Computed values

[LDA] SiSTe (P21/c), isolated sheet, 1 layer: E_vac − E_VBM = 5.88 eV
[r²SCAN] Ce2S3O (Pn-3m): electron band mass = 3.10 m_0
[r²SCAN+D3(BJ)] ordered In0.5Ga0.5Se0.75Te0.25 (Cm), neutral antisite Se on the Te sublattice (Se_Te), 48-atom cell: computed maximum gap around the Fermi energy = 0.863 eV, computed HOMO-LUMO gap = 0.863 eV
[GAM] Na2LaBiTe4 (P2/m), neutral La-on-Na antisite (site 2 of 2), 32-atom cell, from the pure elements (remark: doubtful: it includes the strain energy of another functional's geometry): formation energy E_f = 0.07 eV
[PET-MAD-S 1.6 (machine-learned potential)] MoW6 (I4/mmm), (100) surface plane, 6.3 Å film: E_surf = 4.04 J/m2
[LDA] GaAlAs2 (Pm), neutral As vacancy (site 6 of 6), 48-atom cell: computed maximum gap around the Fermi energy = 0.438 eV, computed HOMO-LUMO gap = 0.000 eV
[HSE] In3Ni2 (P-3m1), Ta replacing In (Ta_In) (6-fold site), 1 in 18: D(E) averaged from about 0.4 eV below to about 0.4 eV above EF = 0.294 states/eV per atom
[r²SCAN] Mo4W8V (R-3m), (10-11) surface plane, 3.8 Å film: D(E) averaged from about 0.2 eV below to about 0.2 eV above EF = 1.083 states/eV per atom
[HSEsol] AgSr5O6 (C2/m): computed energy gap = 0.00 eV
[GGA-PBEsol] Ta2PtS2Se4, isolated sheet: D(E) averaged from about 0.4 eV below to about 0.4 eV above EF = 0.168 states/eV per atom
[r²SCAN] NbS (P-3m1), Na replacing Nb (Na_Nb), 1 in 18: energy of substitution = -0.60 eV
[PBEsol+SOC] NiO (R-3m), Pb replacing Ni (Pb_Ni), 1 in 14: computed HOMO-LUMO gap = 0.068 eV
[GGA-PBEsol] Ga3IrSc3 (C2/m): D(E) averaged from about 0.4 eV below to about 0.4 eV above EF = 0.707 states/eV per atom
[GGA-PBEsol] InCrS3, neutral S vacancy (next to 1 Cr and 2 In) in a sheet, 20-atom cell, from the pure elements (remark: doubtful: this method may have relaxed the cell to another structure than the given one): formation energy E_f = 1.56 eV
[SevenNet-0 (machine-learned potential)] CaScCu2Ge2 (P-3m1): elastic stiffness coefficient c44 = 23.67 GPa, Poisson's ratio (Voigt–Reuss–Hill average) = 0.329
[SOGGA11] GaAlPt5Y (Fmm2) (remark: doubtful: it includes the strain energy of another functional's geometry): enthalpy of mixing ΔH_mix from the I4/mmm end members YPt5Al2 and YPt5Ga2 = 1.450 meV atom⁻¹